First-principles data

* ordered Cd₀.₅Hg₀.₅S₀.₇₅Se₀.₂₅ (Pmm2, no. 25): PET-MAD-S 1.6 (machine-learned potential) formation energy from the elements -0.52 eV per atom
* YB6 (Pm-3m), neutral Y vacancy, 28-atom cell, Y-rich: LDA (remark: doubtful: it includes the strain energy of another functional's geometry) defect formation enthalpy ΔHf 3.49 eV
* ordered GaAs₀.₈Sb₀.₂(0 1 0) surface (Cm, no. 8), slab thickness = 8.2 Å: PBEsol calculated energy gap 0.83 eV
* ordered Zr₀.₅Hf₀.₅O₂ (I-4m2, no. 119), Ga atom occupying a Hf lattice site, on 1 of 5 sublattice sites: PBE cell length a 4.011 Å, c lattice constant 10.62 Å, average distance from the dopant site to its 6 nearest neighbors 2.034 Å, relative change in volume per atom -1.359 %